Within HSE06 with spin-orbit coupling, AuTaO3 (C2/m) is found to have an excess of the least direct gap over the band gap by HSE06 with spin-orbit coupling of 0.00 eV and a narrowing of HSE06's band gap by spin-orbit coupling of 0.16 eV.
Within HSE06 with spin-orbit coupling, AgZn2GaTe4 (I-42m) is found to have an excess of the least direct gap over the band gap by HSE06 with spin-orbit coupling of 0.00 eV and a narrowing of HSE06's band gap by spin-orbit coupling of 0.27 eV.
Within HSE06 with spin-orbit coupling, Bi4MgS7 (Cm) is found to have an excess of the least direct gap over the band gap by HSE06 with spin-orbit coupling of 0.07 eV and a narrowing of HSE06's band gap by spin-orbit coupling of 0.61 eV.
Within HSE06 with spin-orbit coupling, Ag2CdGeSe4 (Pc) is found to have an excess of the least direct gap over the band gap by HSE06 with spin-orbit coupling of 0.00 eV and a narrowing of HSE06's band gap by spin-orbit coupling of 0.09 eV.
thallium gallium ditelluride (I4/mcm) was studied in HSE06 with spin-orbit coupling, where its excess of the least direct gap over the band gap by HSE06 with spin-orbit coupling equals 0.00 eV and its narrowing of HSE06's band gap by spin-orbit coupling equals 0.20 eV.
Within HSE06 with spin-orbit coupling, Li3Ag14GaBr18 (P31m) is found to have an excess of the least direct gap over the band gap by HSE06 with spin-orbit coupling of 0.17 eV and a narrowing of HSE06's band gap by spin-orbit coupling of 0.03 eV.
Li2BiSbSe4 (R-3m) was studied in HSE06 with spin-orbit coupling, where its excess of the least direct gap over the band gap by HSE06 with spin-orbit coupling equals 0.00 eV and its narrowing of HSE06's band gap by spin-orbit coupling equals 0.48 eV.
Within HSE06 with spin-orbit coupling, bismuth orthoborate (P2_13) is found to have an excess of the least direct gap over the band gap by HSE06 with spin-orbit coupling of 0.15 eV and a narrowing of HSE06's band gap by spin-orbit coupling of 0.62 eV.
Within HSE06 with spin-orbit coupling, CuAl5O8 (F-43m) is found to have an excess of the least direct gap over the band gap by HSE06 with spin-orbit coupling of 0.00 eV and a narrowing of HSE06's band gap by spin-orbit coupling of 0.08 eV.
Ge3Se2S (P3m1) was studied in HSE06 with spin-orbit coupling, where its excess of the least direct gap over the band gap by HSE06 with spin-orbit coupling equals 0.13 eV and its narrowing of HSE06's band gap by spin-orbit coupling equals 0.07 eV.
Al4Sb3As (Pmn2_1) was studied in HSE06 with spin-orbit coupling, where its excess of the least direct gap over the band gap by HSE06 with spin-orbit coupling equals 0.00 eV and its narrowing of HSE06's band gap by spin-orbit coupling equals 0.19 eV.
MgZn3Te4 (P-43m) was studied in HSE06 with spin-orbit coupling, where its excess of the least direct gap over the band gap by HSE06 with spin-orbit coupling equals 0.00 eV and its narrowing of HSE06's band gap by spin-orbit coupling equals 0.30 eV.
Sr2Bi2Se5 (P-3m1) was studied in HSE06 with spin-orbit coupling, where its excess of the least direct gap over the band gap by HSE06 with spin-orbit coupling equals 0.00 eV and its narrowing of HSE06's band gap by spin-orbit coupling equals 0.65 eV.
Within HSE06 with spin-orbit coupling, KSnSbO3 (P2_13) is found to have an excess of the least direct gap over the band gap by HSE06 with spin-orbit coupling of 0.01 eV and a narrowing of HSE06's band gap by spin-orbit coupling of 0.16 eV.
Within HSE06 with spin-orbit coupling, BaAu2SiSe4 (I222) is found to have an excess of the least direct gap over the band gap by HSE06 with spin-orbit coupling of 0.19 eV and a narrowing of HSE06's band gap by spin-orbit coupling of 0.04 eV.
Within HSE06 with spin-orbit coupling, chalcopyrite BeSiAs2 is found to have an excess of the least direct gap over the band gap by HSE06 with spin-orbit coupling of 0.01 eV and a narrowing of HSE06's band gap by spin-orbit coupling of 0.10 eV.